Simulation summary

Formula; Case; Method; Remark; Mean nearest-neighbor distance of Zn [Å]; Displacement of Zn from the lattice site [Å]; Mean nearest-neighbor distance of the replaced atom in the undoped host [Å]
GaP (F-43m) with Zn replacing 1.56% of the Ga atoms (3.9×10²⁰ cm⁻³); neutral impurities periodically arranged on sites of -43m symmetry, cell dimensions from r2SCAN for the undoped crystal; DFT (r2SCAN); not checked against measurements; 2.347; 0.00; 2.361